Sr3Ca4Sn4 (space group Immm) | r²SCAN+SOC | energy separation of the spin-split valence bands: 0.00 meV | linear spin-splitting coefficient for holes: 0.00 eV Å | SOC-induced conduction-band spin splitting: 0.00 meV | linear spin-splitting coefficient of the conduction band: 0.00 eV Å
Hf₂Sb₂S₇ (space group Imm2) | r²SCAN+SOC | energy separation of the spin-split valence bands: 4 meV | SOC-induced conduction-band spin splitting: 5 meV
Cs₅GeP₃ (space group Pnma) | r²SCAN+SOC | energy separation of the spin-split valence bands: 0.00 meV | linear spin-splitting coefficient for holes: 0.00 eV Å | SOC-induced conduction-band spin splitting: 0.00 meV | linear spin-splitting coefficient of the conduction band: 0.00 eV Å
K10Se4S (space group I4/m) | r²SCAN+SOC | energy separation of the spin-split valence bands: 0.00 meV | linear spin-splitting coefficient for holes: 0.00 eV Å | SOC-induced conduction-band spin splitting: 0.00 meV | linear spin-splitting coefficient of the conduction band: 0.00 eV Å
C₃H₄N₆O₂ (space group P2₁/c) | r²SCAN+SOC | energy separation of the spin-split valence bands: 0.00 meV | linear spin-splitting coefficient for holes: 0.00 eV Å | SOC-induced conduction-band spin splitting: 0.00 meV | linear spin-splitting coefficient of the conduction band: 0.00 eV Å
Ba₃LaTa₃O₁₂ (space group R3m) | r²SCAN+SOC | energy separation of the spin-split valence bands: 0.00 meV | SOC-induced conduction-band spin splitting: 0.00 meV | linear spin-splitting coefficient of the conduction band: 0.12 eV Å
LiCaRhF6 (space group P-31c) | r²SCAN+SOC | energy separation of the spin-split valence bands: 0.00 meV | linear spin-splitting coefficient for holes: 0.00 eV Å | SOC-induced conduction-band spin splitting: 0.00 meV | linear spin-splitting coefficient of the conduction band: 0.00 eV Å
Sr₂YAgS₄ (space group P2/m) | r²SCAN+SOC | energy separation of the spin-split valence bands: 0.00 meV | linear spin-splitting coefficient for holes: 0.00 eV Å | SOC-induced conduction-band spin splitting: 0.00 meV | linear spin-splitting coefficient of the conduction band: 0.00 eV Å
Rb₃Bi(PO₄)₂ (space group P3̄m1) | r²SCAN+SOC | energy separation of the spin-split valence bands: 0.00 meV | linear spin-splitting coefficient for holes: 0.00 eV Å | SOC-induced conduction-band spin splitting: 0.00 meV | linear spin-splitting coefficient of the conduction band: 0.00 eV Å
C₂₀H₄₀Ag₂N₂O₆S₈ (space group P1̄) | r²SCAN+SOC | energy separation of the spin-split valence bands: 0.00 meV | linear spin-splitting coefficient for holes: 0.00 eV Å | SOC-induced conduction-band spin splitting: 0.00 meV | linear spin-splitting coefficient of the conduction band: 0.00 eV Å
CsRb₂BP₂ (space group C2/c) | r²SCAN+SOC | energy separation of the spin-split valence bands: 0.00 meV | linear spin-splitting coefficient for holes: 0.00 eV Å | SOC-induced conduction-band spin splitting: 0.00 meV | linear spin-splitting coefficient of the conduction band: 0.00 eV Å
Y₂Ti₂O₇ (space group C2/m) | r²SCAN+SOC | energy separation of the spin-split valence bands: 0.00 meV | linear spin-splitting coefficient for holes: 0.00 eV Å | SOC-induced conduction-band spin splitting: 0.00 meV | linear spin-splitting coefficient of the conduction band: 0.00 eV Å
C₁₆H₁₄N₈S₂ (space group P2₁/c) | r²SCAN+SOC | energy separation of the spin-split valence bands: 0.00 meV | linear spin-splitting coefficient for holes: 0.00 eV Å | SOC-induced conduction-band spin splitting: 0.00 meV | linear spin-splitting coefficient of the conduction band: 0.00 eV Å
Ra₂InO₃F (space group P4/nmm) | r²SCAN+SOC | energy separation of the spin-split valence bands: 0.00 meV | linear spin-splitting coefficient for holes: 0.00 eV Å | SOC-induced conduction-band spin splitting: 0.00 meV | linear spin-splitting coefficient of the conduction band: 0.00 eV Å
RbNbCl₆ (space group R3̄) | r²SCAN+SOC | energy separation of the spin-split valence bands: 0.00 meV | linear spin-splitting coefficient for holes: 0.00 eV Å | SOC-induced conduction-band spin splitting: 0.00 meV | linear spin-splitting coefficient of the conduction band: 0.00 eV Å
κ-Na₂Si₂O₅ | r²SCAN+SOC | energy separation of the spin-split valence bands: 2 meV | SOC-induced conduction-band spin splitting: 0.00 meV
K₂PbZrS₄ (space group P2/m) | r²SCAN+SOC | energy separation of the spin-split valence bands: 0.00 meV | linear spin-splitting coefficient for holes: 0.00 eV Å | SOC-induced conduction-band spin splitting: 0.00 meV | linear spin-splitting coefficient of the conduction band: 0.00 eV Å
CaAu₂SnSe₄ (space group I222) | r²SCAN+SOC | energy separation of the spin-split valence bands: 21 meV | linear spin-splitting coefficient for holes: 0.14 eV Å | SOC-induced conduction-band spin splitting: 2 meV | linear spin-splitting coefficient of the conduction band: 0.17 eV Å
NaLiPtF6 (space group P-31c) | r²SCAN+SOC | energy separation of the spin-split valence bands: 0.00 meV | linear spin-splitting coefficient for holes: 0.00 eV Å | SOC-induced conduction-band spin splitting: 0.00 meV | linear spin-splitting coefficient of the conduction band: 0.00 eV Å
Tl₃BeCl₅ (space group I4/mcm) | r²SCAN+SOC | energy separation of the spin-split valence bands: 0.00 meV | linear spin-splitting coefficient for holes: 0.00 eV Å | SOC-induced conduction-band spin splitting: 0.00 meV | linear spin-splitting coefficient of the conduction band: 0.00 eV Å
Hg₃SnO₂F₆ (space group P3̄m1) | r²SCAN+SOC | energy separation of the spin-split valence bands: 0.00 meV | linear spin-splitting coefficient for holes: 0.00 eV Å | SOC-induced conduction-band spin splitting: 0.00 meV | linear spin-splitting coefficient of the conduction band: 0.00 eV Å
C₁₂H₁₄N₂O₃S (space group P1̄) | r²SCAN+SOC | energy separation of the spin-split valence bands: 0.00 meV | linear spin-splitting coefficient for holes: 0.00 eV Å | SOC-induced conduction-band spin splitting: 0.00 meV | linear spin-splitting coefficient of the conduction band: 0.00 eV Å
C₅H₅NICl (space group P1̄) | r²SCAN+SOC | energy separation of the spin-split valence bands: 0.00 meV | linear spin-splitting coefficient for holes: 0.00 eV Å | SOC-induced conduction-band spin splitting: 0.00 meV | linear spin-splitting coefficient of the conduction band: 0.00 eV Å
C₂H₁₂ClNNa₂O₈P₂ (space group P2₁/m) | r²SCAN+SOC | energy separation of the spin-split valence bands: 0.00 meV | linear spin-splitting coefficient for holes: 0.00 eV Å | SOC-induced conduction-band spin splitting: 0.00 meV | linear spin-splitting coefficient of the conduction band: 0.00 eV Å
K₃Ge₂Nb₃O₁₃ (space group P6̄2m) | r²SCAN+SOC | energy separation of the spin-split valence bands: 0.00 meV | SOC-induced conduction-band spin splitting: 0.00 meV
Ba₂CdTe₂F₂ (space group P4̄m2) | r²SCAN+SOC | energy separation of the spin-split valence bands: 0.00 meV | linear spin-splitting coefficient for holes: 0.13 eV Å | SOC-induced conduction-band spin splitting: 8 meV | linear spin-splitting coefficient of the conduction band: 0.26 eV Å
BaCuTaS₄ (space group P2₁/m) | r²SCAN+SOC | energy separation of the spin-split valence bands: 0.00 meV | linear spin-splitting coefficient for holes: 0.00 eV Å | SOC-induced conduction-band spin splitting: 0.00 meV | linear spin-splitting coefficient of the conduction band: 0.00 eV Å
PbIn₂Br₄ (space group C2/m) | r²SCAN+SOC | energy separation of the spin-split valence bands: 0.00 meV | linear spin-splitting coefficient for holes: 0.00 eV Å | SOC-induced conduction-band spin splitting: 0.00 meV | linear spin-splitting coefficient of the conduction band: 0.00 eV Å
Ca₂GeSe₃ (space group Immm) | r²SCAN+SOC | energy separation of the spin-split valence bands: 0.00 meV | linear spin-splitting coefficient for holes: 0.00 eV Å | SOC-induced conduction-band spin splitting: 0.00 meV | linear spin-splitting coefficient of the conduction band: 0.00 eV Å
PbSO₄ (space group Pnma) | r²SCAN+SOC | energy separation of the spin-split valence bands: 0.00 meV | linear spin-splitting coefficient for holes: 0.00 eV Å | SOC-induced conduction-band spin splitting: 0.00 meV | linear spin-splitting coefficient of the conduction band: 0.00 eV Å
Fr₂Cu₂HfSe₄ (space group C222) | r²SCAN+SOC | energy separation of the spin-split valence bands: 41 meV | SOC-induced conduction-band spin splitting: 0.00 meV | linear spin-splitting coefficient of the conduction band: 0.10 eV Å
NaGaGeO₄ (space group I4̄) | r²SCAN+SOC | energy separation of the spin-split valence bands: 0.00 meV | SOC-induced conduction-band spin splitting: 0.00 meV